Computed values

Calculations on a surface Cu atom (bonded to 9 Cu, and to Cl of the adsorbate; 0.1 Å above the adsorbate-free surface's top heavy atom; one of 3 alike) beside the adsorbed product of the step AlCl3 → AlCl2* + Cl* on clean Cu(111) (surface coverage 1.14 nm⁻²) with r2SCAN+rVV10 (remark: the product may have lower forms) yield a length of the shortest copper–copper bond of 2.47 Å, an upper end of the Cu–Cu bond-length range of 2.62 Å and a Cu–Cl(ads) bond length of 2.35 Å.